First-principles data

r2SCAN run on MgCd2HgS4 (I-42m) finished: formation energy = -0.9 eV/atom
PET-OMat-S (machine-learned potential) run on Mn2Pd2Ni3 (C2/m) finished: formation energy = -0.1 eV/atom
LAK run on SbSnPS6 (R3) (remark: doubtful: it includes the strain energy of another functional's geometry) finished: formation energy = -0.1 eV/atom
PBEsol run on PbCd2ZnSe4 (P1) finished: formation energy = -0.5 eV/atom
SevenNet-0+D3(BJ) (machine-learned potential) run on BaSrCuAsO (P-1) finished: formation energy = -1.4 eV/atom
r2SCAN+D4 run on C8H7NS2 (P21) finished: formation energy = 0.0 eV/atom
r2SCAN run on Ca2UCdO6 (Fm-3m) finished: formation energy = -2.7 eV/atom
LDA run on SrPb2Te3 (P-3m1) finished: formation energy = -0.9 eV/atom
rSCAN run on Ga6P2AsSb3 (P3m1) (remark: doubtful: the cell isn't fully relaxed) finished: formation energy = -0.3 eV/atom
r2SCAN+rVV10 run on Cs2FeF5 (P4/mmm) finished: formation energy = -2.9 eV/atom
MACE-MPA-0 (machine-learned potential) run on BiSb3Te6 (C2/c) finished: formation energy = -0.1 eV/atom
rev-vdW-DF2 run on NbSiSe (P4/nmm) finished: formation energy = -0.7 eV/atom